According to RPBE on r2SCAN geometries, the copper interstitial in titanium carbide [Fm-3m] (remark: not checked against measurements; it pushes an atom of C off its site) has a dissolution energy of Cu, referenced to bulk Cu of 5.29 eV.
At the r2SCAN level, an O atom (bonded to 2 Ga; to 3 Ga without the defect; 2.00 Å from the defect) at an O vacancy holding one H (charge -1; as H on metal; the missing O was bonded to 3 Ga; nearest metals Ga at 2.1 Å, Ga at 2.2 Å, Ga at 2.3 Å, Ga at 3.1 Å and Ga at 3.7 Å) in a-InGaO (In:Ga = 1:5) (remark: not checked against measurements; a learned potential made the glass; metals trap two of the electrons, and in HSE06 such forms are almost never as stable as charge +1; includes a lasting rearrangement of the glass; without the cell's charged background, about 0.2 eV higher per unit of positive charge; with the core hole its sign may differ) shows an O 1s BE shift (initial state only) vs. mean O BE of the defect-free film of -1.01 eV and a change in the atom's initial-state O 1s binding energy on introducing the defect of -0.31 eV.
According to LDA, perovskite-phase SrTiO3 with 1 indium substituted for titanium and 1 hydrogen interstitial for every 4 formula units (lowest arrangement found, stress-free, space group P1, pseudocubic axes a ≤ b ≤ c) (remark: not checked against measurements) has an a-axis lattice constant of 3.832 Å, a lattice parameter b of 3.896 Å, a c of 4.049 Å, a volume per f.u. of 60.44 Å³, a ⟨B–X–B⟩ angle (B = octahedral cation, X = bridging anion) of 165.3 deg and a largest cell-angle deviation Δθ_max from 90° of 0.3 deg.
According to r2SCAN+rVV10, the reaction Sb (adatom) + As (top layer) → Sb (top layer) + As (adatom) (incorporation of an adatom) on clean (110) surface of AlAs (1.36 nm² cell) (remark: not checked against measurements) has an E_inc (negative = favorable) of 0.53 eV.
At the DD-PBE0 on HSE06 geometries level, a vacancy on the nitrogen sublattice in c-boron nitride (charge 0, spin 1/2, about D2d symmetry, nucleus: N with 4 B at 1.53 to 1.56 Å, 1.53 Å from the atom with the most spin, mean of 8 alike) shows a ¹⁴N Fermi contact hyperfine constant of 6.20 MHz, a ¹⁴N anisotropic hyperfine constant b (A∥ = a + 2b) of 0.93 MHz, a ¹⁴N quadrupole coupling constant e²qQ/h of 0.21 MHz and a site spin magnetisation (Voronoi-cell integration) of 0.016 electrons.
According to r2SCAN, HfO2 in the polar orthorhombic phase (space group Pca2_1, No. 29) with uncompensated V_O on 6.25% of O sites (stress-free, Hf32O60 cell, single domain, axis 1 the long one and 3 along the polarization as counted from fluorite) (remark: not checked against measurements) has an elastic constant C11 of 378 GPa, an elastic constant C22 of 385 GPa, an elastic constant C33 of 345 GPa, an elastic constant C23 of 116 GPa, an elastic constant C13 of 104 GPa and an elastic constant C12 of 141 GPa.
At the r2SCAN+rVV10 level, the reaction Si-C + H2 → Si-H + H-C of one molecule with one Si-C bond in amorphous Si40O40N18C10H14 cell representing SiOCN with 11 at.% H (at one 1.93 Å bond picked as typical, with the attacked Si bonded to 1 O, 1 N and 2 C, and the leaving C to 4 Si at angles of 102°, 107° and 113° to the bond, with the molecule beside it, before it reacts) (remark: the glass is a bond-switching model) shows a Bader charge on Si at the site of attack of 2.90 e, an atoms-in-molecules (AIM) net charge of the leaving carbon of -2.74 e, a net atomic charge of the molecule's attacking H from Bader analysis of -0.10 e and a net Bader charge on the transferring H of 0.03 e.
According to r2SCAN+rVV10 on rescaled r2SCAN geometries, He bound to the Al vacancy in copper dialuminide [I4/mcm] (He next to 9 Al and 4 Cu, including the vacancy's formation, He taken from He gas, removed Al referred to the pure element) (remark: not checked against measurements) has a heat of solution without zero-point correction of 2.30 eV and a ZPE-corrected solution energy (ZPE from r2SCAN) of 2.36 eV.